We ran HSE06 on O vacancy near the amorphous SiO2/amorphous InGaZnO4 interface (4.3 Å into the amorphous InGaZnO4 from interface 2, at a site bonded to 4 Zn) (remark: one site in one model; a metastable level; the glass itself may hold the carrier; includes a wider rearrangement of the stack; this method missed its lab check; includes rebonding) and found that its vertical level above valence band of amorphous InGaZnO4 (charge +1 to 0) is 3.39 eV, its relaxation energy after the vertical transition (charge +1 to 0) is 0.98 eV, its vertical level above valence band of amorphous InGaZnO4 (charge 0 to +1) is 0.33 eV, its relaxation energy after the vertical transition (charge 0 to +1) is 2.08 eV and its mass-weighted displacement ΔQ between the charge states (+1/0) is 20.3 amu^½ Å.

When an O vacancy near the interface of amorphous Al2O3 on amorphous InGaZnO4 (3.1 Å into the amorphous Al2O3 from interface 2, at a site bonded to 3 Al) is calculated with HSE06 (remark: one site in one model; one charge is only metastable; this method missed its lab check; includes rebonding), the vertical level above valence band of amorphous InGaZnO4 (charge 0 to +1) is 2.02 eV, the relaxation energy after the vertical transition (charge 0 to +1) is 1.52 eV and the mass-weighted displacement ΔQ between the charge states (+1/0) is 3.4 amu^½ Å.